Simulation summary

With r²SCAN, we obtain for NbNiRu [Amm2] a saturation magnetization of 0.045 T and a spin polarization ratio at the Fermi level of -3 %.

Calculations on Zr2TiPtN [P4/mmm] with r²SCAN yield a saturation magnetization of 0.11 T and a spin polarization ratio at the Fermi level of -2 %.

Calculations on Zr$_{3}$RuCu$_{2}$ [P4/mmm] with r²SCAN yield a saturation magnetization of 0.12 T and a spin polarization ratio at the Fermi level of -18 %.

Calculations on LiTl$_{2}$V$_{3}$F$_{12}$ [R$\bar{3}$m] with r2SCAN+U yield a saturation magnetization of 0.26 T.

Calculations on K$_{2}$CeBiS$_{4}$ [P2/m] with r2SCAN+rVV10 yield a saturation magnetization of 0.053 T.

With r2SCAN+U+rVV10, we obtain for Ag$_{2}$CuMnCl$_{6}$ [R3] a saturation magnetization of 0.21 T and a spin polarization ratio at the Fermi level of 97 %.

Calculations on K2VBr2F4 [Fmmm] with r2SCAN+U yield a saturation magnetization of 0.058 T.

Calculations on Ni$_{9}$Zn$_{2}$Al [P4/mmm] with r²SCAN yield a saturation magnetization of 0.33 T and a spin polarization ratio at the Fermi level of -63 %.

Calculations on β-MnNi with r²SCAN yield a saturation magnetization of 2.25 T and a spin polarization ratio at the Fermi level of -40 %.

Calculations on K3LiU2Se6 [C2/m] with r2SCAN+rVV10 yield a saturation magnetization of 0.14 T and a spin polarization ratio at the Fermi level of 100 %.

With r²SCAN, we obtain for Cu$_{6}$InO$_{8}$ [Fm$\bar{3}$m] a saturation magnetization of 0.055 T and a spin polarization ratio at the Fermi level of 4 %.

With r²SCAN, we obtain for FeNiIrZn [I$\bar{4}$m2] a saturation magnetization of 0.99 T and a spin polarization ratio at the Fermi level of -31 %.